Crystal	Space group	Method	Result
orthorhombic Ta-Nb-W compound Ta6NbW5	Immm, No. 71	DFT-r2SCAN	G-modulus 65.3 GPa; elastic modulus 180 GPa; Poisson's ratio ν 0.38; density ρ 17.1 g/cm^3; bulk modulus −V(∂P/∂V) 244 GPa; AU 0.13
ThIrSi3	I4mm	DFT-r2SCAN	resistivity × MFP, worst axis 29.4 ×10⁻¹⁶ Ω m²
orthorhombic Nb-In-Sn compound Nb12In3Sn	Pmmm, No. 47	DFT-r2SCAN	resistivity × MFP, worst axis 11.7 ×10⁻¹⁶ Ω m²; transport spin polarization -3 %
monoclinic barium zinc germanide (BaZn3Ge2)	C2/m, No. 12	DFT-r2SCAN	number of 5p electrons per barium atom in filled states 6.0; band center ε_5p − EF of occupied Ba states -13.96 eV; number of 3d electrons per zinc atom in filled states 10; band center ε_3d − EF of occupied Zn states -7.86 eV; number of 4s electrons per germanium atom in filled states 1.7; band center ε_4s − EF of occupied Ge states -8.71 eV
C14H18O6	P-1	r2SCAN+rVV10 shifted to the HSE06 gap	principal refractive index at 589 nm (50° from a) 1.54; index of refraction at 589 nm along a principal axis tilted 12° from b 1.75; principal refractive index at 589 nm (43° from a) 1.83
monoclinic Pd-Cu-Ag compound Pd5Cu2Ag5	C2/m, No. 12	DFT-r2SCAN	plasma frequency 5.74 eV; RMS Fermi velocity 7.80 ×10⁵ m/s; product of electrical resistivity ρ and carrier mean free path λ 12.2 ×10⁻¹⁶ Ω m²; smallest principal plasma frequency 5.49 eV; largest principal value of ωp 6.01 eV; ρ × λ (best axis) 11.4 ×10⁻¹⁶ Ω m²
orthorhombic cobalt manganese sulfide (Co2MnS4)	Imma, No. 74	DFT-r2SCAN	zz component of the Mn electric-field-gradient tensor in its principal axis system 0.71 ×10²¹ V/m²; asymmetry parameter of the electric field gradient at Mn 0.38; Mn quadrupolar coupling magnitude 5.64 MHz; highest nuclear quadrupole resonance frequency of manganese 1.65 MHz
UBr2F	R3m	r2SCAN+rVV10	energy above the ground-state hull 0.0 meV/atom; cohesive energy Ec 4.99 eV atom⁻¹; density ρ 6.59 g/cm^3; formation energy with SOC -2.480 eV atom⁻¹